formula & symmetry & method & computed smallest direct gap [eV] \\
\hline
C2N2Te3 & Pnma & GW (G0W0@r2SCAN) & 3.113 \\